Simulation summary

Compound	System	Method	Remark	Result
amorphous SiO2 with a surface OH density of 4.1 nm⁻²	band of the Si-O stretch of OH bonded to Si (mixed with the motion of the slab's own bonds; one mode per cell) at the reacting site before the step O-H* + O-SiCl3* → (O)2SiCl2* + HCl (earlier: SiCl4 binds at O-H and loses Cl as HCl), supercell cross-section 1.5 nm²	DFT-PBEsol	one small patch, and a learned potential made the glass	⟨d⟩ of the stretching bonds 1.641 angstrom
titanium–platinum neutral-atom pair in isolation	lowest-energy electronic solution found, vs. two non-interacting atoms	scalar-relativistic CCSD(T)	not checked against measurements	energy relative to the separated atoms at R = 0.35 Å 6436.1 eV; energy relative to the separated atoms at R = 0.4 Å 4403.1 eV; energy relative to the separated atoms at R = 0.45 Å 3090.9 eV; energy relative to the separated atoms at R = 0.5 Å 2230.6 eV; energy relative to the separated atoms at R = 0.6 Å 1234.5 eV; energy relative to the separated atoms at R = 0.7 Å 696.5 eV
fluorinated wurtzite ZnO(10-10) with 11.9 F/nm²	reaction Zn(PMe3)* + PMe3(g) → Zn(PMe3)2* at a top Zn atom (originally bonded to 4 F and 1 O), 1.34 nm^2 surface supercell	HSE06-D3(BJ)//r2SCAN+rVV10	not checked against measurements; a state may be metastable; the surface is metastable, as it has a lower form	reaction energy of the ligand's uptake -1.72 eV
polar orthorhombic (Pca21) HfO2 with Ba on 3.12% of the cation sites and compensating vacancies on 1.56% of the O sites	(111) film at +3% biaxial strain, one quasi-random Hf31BaO63 cell, uniform polarization reversal with oxygen crossing the cation planes, through Pbcm	DFT-PBEsol	the same calculation in r2SCAN+rVV10 missed its lab check; real films switch at far lower fields	intrinsic coercive field from max. dE/dP along the path, forward switching 20.0 MV/cm; homogeneous-switching coercive field from the path's steepest slope, backward 17.1 MV/cm
polar orthorhombic (Pca21) Hf0.5Zr0.5O2 with Y on 6.25% of the cation sites, Ga on 6.25% of the cation sites and compensating vacancies on 3.12% of the O sites	stress-free, one quasi-random Hf14Zr14Y2Ga2O62 cell, uniform polarization reversal with oxygen crossing the cation planes, through Pbcm	DFT (LDA)	not checked against measurements	ferroelectric switching barrier 141.6 meV per formula unit; reaction energy of polarization switching, E_final − E_initial, without dopant rearrangement 48.4 meV per formula unit; Ps along c (ΔP/2) 72.4 μC/cm²
wurtzite-type AlN(0001) capacitor with Ti-terminated TiN(111) electrodes at zero bias	12-cation-layer monodomain film, abrupt interfaces, NaCl-type TiN strained to match	r2SCAN+rVV10	not checked against measurements	lowest eigenvalue of the in-plane strain tensor of the electrode matched to the film (tension positive) 3.9 %; max. principal electrode strain for lattice matching to the film (tensile > 0) 3.9 %
amorphous mixed oxide of indium, gallium and zinc in the atomic proportions 3:1:2	O atom (bonded to 3 In at 2.08 to 2.10 Å), quenched sample no. 4, free of defects	DFT-r2SCAN	such values missed their lab check; a learned potential made the glass	¹⁷O quadrupolar coupling constant C_Q 5.01 MHz; asymmetry parameter η of the electric field gradient tensor 0.54
Mo(C2H4)Br3 adsorbate on Mo(110)	-	RPBE//rev-vdW-DF2	the same calculation in rev-vdW-DF2 missed its lab check; some starts fell apart, so it may be short-lived	E_f (vs. Mo(s), HBr(g), CH4(g), H2(g)) -2.02 eV